The C_O-F_O complex in monoclinic zirconia (charge 0, spin 1/2, on the O site with 4 Zr at a mean 2.21 Å and the O site with 3 Zr at a mean 2.09 Å, about C1 symmetry, nucleus: C with 4 Zr at 2.20 to 2.27 Å, part of the defect and with the most spin) was studied in r²SCAN on HSE06 geometries (remark: this charge is never the stable one), where its Voronoi spin population of the atom equals 0.669 electrons.

ZrCp(NMe2)3 adsorbed on bare bixbyite In2O3(111) (coverage 0.56 per nm², intact) was studied in RPBE-D3//r²SCAN+rVV10 (remark: not checked against measurements), where its adsorbate binding energy Eb (more negative = stronger binding) equals -2.02 eV.

An O atom (bonded to 3 Ga; 3.97 Å from the defect) at interstitial H (charge -1; as H on metal; nearest metals Ga at 1.5 Å, Zn at 2.0 Å, Ga at 3.0 Å, Ga at 3.3 Å and Ga at 3.3 Å) in amorphous Ga-Zn oxide (Ga:Zn = 5:1) was studied in r²SCAN (remark: not checked against measurements; a learned potential made the glass; usually not the lowest form at this charge; includes a lasting rearrangement of the glass; without the cell's charged background, about 0.2 eV higher per unit of positive charge; with the core hole its sign may differ), where its initial-state O 1s core-level binding energy shift relative to the O average in the defect-free film equals 0.00 eV and its O 1s binding energy shift without final-state effects, relative to the same atom in the absence of the defect equals -0.23 eV.

Within HSE06 ΔSCF on r²SCAN+rVV10 geometries, a surface Si atom (bonded to 3 O, and to F of the adsorbate; level with the adsorbate-free surface's top heavy atom) beside adsorbed atomic F on amorphous SiO2 with 4.1 OH groups/nm² (coverage 0.69 per nm²) (remark: its lab check passed, but had no case like this; one small patch, and a learned potential made the glass; the surface is metastable, as it has a lower form; a bond of the surface opens) is found to have a Si 2p3/2 core-level binding energy (CLBE, from the surface's pre-adsorption vacuum level, aligned to one measured peak) of 109.62 eV and a Si 2p3/2 chemical shift referenced to the substrate's own Si 2p3/2 line of 0.71 eV.

Within ωB97X-D3(BJ), the reactant complex of the gas-phase abstraction Ru(CH2CHCHCH2)(PhEt) + Br → Ru(cyclo[C(CH2CH2)CHCHCHCHCH])(CH2CHCHCH2) + HBr (doublet; PhEt: ethylbenzene) is found to have a ΔS(298 K, 1 bar) relative to separated reactants of -97.7 J/(mol K), a Ru···Br separation in the additional bonding contact between the reactants of 2.47 Å, a Mayer bond order (MBO) of the additional Ru–Br bond linking the reactants of 0.78, a total Hirshfeld charge of the reactant 1 fragment of 0.37 e and a Nα − Nβ on the first reactant fragment of 0.93.

The Fe_Ga-Li_i complex in beta-gallium oxide (space group C2/m) (in its lowest form at each charge) was studied in r²SCAN (remark: the pair may not be bound; not checked against measurements), where its charge-state +2 relaxation volume, Fermi level pinned to the valence band edge equals 5.4 Å³ and its relaxation volume (charge state +2, electron reservoir at the CBM) equals 19.9 Å³.

Ag_i at the 30° Te-core Shockley partial in cubic cadmium telluride (space group F-43m) (Burgers vector 1/6⟨112⟩, line along ⟨110⟩, glide plane (111), lowest core structure found, one defect per 18.5 Å of line) was studied in r²SCAN, where its nearest-neighbour distance of Ag in the bulk, charge state +1 equals 2.89 Å and its Löwdin charge of Ag in the bulk, charge state +1 equals 0.49 e.

Within PBEsol on HSE06 geometries, the Mg_Ga-H_i complex in zinc-blende gallium arsenide (space group F-43m) (charge -1, spin 1/2, about Cs symmetry, nucleus: Ga with 4 As at 2.44 to 2.46 Å, 7.95 Å from the atom with the most spin) (remark: this charge is never the stable one; not fully relaxed; the isotropic part lacks core polarization) is found to have an A_iso(⁶⁹Ga) of 191 MHz and a b(⁶⁹Ga) (axial hf term, A∥ = a + 2b) of 4.51 MHz.

a threefold-coordinated Ge defect (bonded to three Ge) to which H is added, near the interface of GeO2 on (001)-oriented Ge (0.8 Å into the Ge from interface 1) was studied in r²SCAN (remark: one site in one model; a lower structure may be missing; not checked against measurements), where its binding energy of H relative to a free H atom (positive if bound), charge state 0 before and after binding equals 3.04 eV, its dissociation energy to release a free H atom with the Fermi level at the VBM of Ge (positive if bound) equals 2.90 eV, its hydrogen binding energy referenced to the free atom for a Fermi level in the middle of the germanium band gap (positive when bound) equals 2.77 eV and its Eb vs. free H atom (EF = EC of Ge, positive if bound) equals 2.64 eV.

Within RPBE//rev-vdW-DF2, Co/Si-terminated CoSi2(110) with adsorbed SiH2N(CH3)2 (remark: the same calculation in rev-vdW-DF2 missed its lab check) is found to have an E_form using CH4, NH3, SiH4 and H2 gases as references of 1.76 eV.

The band of the rock of CH3 bonded to Si (mixed with the antisymmetric Si-C stretch of CH3 bonded to Si; the 2nd highest in wavenumber of 3 such; 2 modes per cell) at the reacting site after the step SiMe3(NMe2) → SiMe3* + NMe2* on bare (111)-oriented Cu (0.9 nm² cell) was studied in rev-vdW-DF2 (remark: such values missed their lab check in r2SCAN+rVV10; the product may have lower forms), where its harmonic vibrational frequency (intensity-weighted average) equals 710 cm-1.

Zn_3 on clean β-Si3N4(0001) (lowest form found, unreacted with the surface) was studied in GGA-PBEsol (remark: the same calculation in r2SCAN+rVV10 missed its lab check; the surface is metastable, as it has a lower form), where its energy per atom relative to the bulk metal equals -0.61 eV and its Eb/n relative to isolated gas-phase atoms (positive = bound) equals 2.19 eV.

Within PBEsol ΔSCF on r²SCAN+rVV10 geometries, an O atom (bonded to H and C, and to Ir of the surface) of intact adsorbed tBuOH on bare Ir(111) (coverage 0.98 per nm²) (remark: its lab check passed, but had no case like this) is found to have an O 1s binding energy (referenced to the Fermi level, calibrated to one measured line) of 532.41 eV.

Migration of the helium interstitial in trigonal ditantalum nitride (space group P-31m) was studied in r²SCAN+rVV10 on rescaled r²SCAN geometries (remark: not checked against measurements; reaching this path from the most stable site may cost more), where its Em (3D diffusion, without ZPE) equals 0.64 eV and its 3D diffusion barrier with r2SCAN zero-point correction equals 0.63 eV.

A Ga atom (bonded to 4 O; 2.79 Å from the defect) at an O vacancy holding one H (charge +1; as H on metal; the missing O was bonded to 1 In and 2 Ga; nearest metals Ga at 1.6 Å, In at 2.5 Å, Ga at 2.8 Å, Ga at 2.8 Å and In at 3.2 Å) in amorphous In-Ga-Zn oxide (In:Ga:Zn = 2:3:1) was studied in r²SCAN (remark: not checked against measurements; a learned potential made the glass; includes a lasting rearrangement of the glass; without the cell's charged background, about 0.2 eV higher per unit of positive charge; with the core hole its sign may differ), where its initial-state Ga 1s core-level binding energy shift relative to the Ga average in the defect-free film equals 0.10 eV and its Ga 1s binding energy shift without final-state effects, relative to the same atom in the absence of the defect equals -0.19 eV.

Within HSE, Sn on Hf's site in HfSiO4 (space group I41/amd) (net spin 1 μB at charge -1 and 0 μB at charge -2) (remark: one charge is never the lowest (negative U)) is found to have a (−/2−) level relative to the valence band maximum of 5.05 eV and a (−/2−) level's depth below the conduction band minimum of 2.19 eV.